DFT results

NbHfSe4 (No. 10), 2D slab, 2-layer slab; DFT (PBEsol); work function Φ: 5.09 eV
Ti, (0001) surface slab, roughly 14 angstroms thick; DFT (r2SCAN); work function Φ: 4.54 eV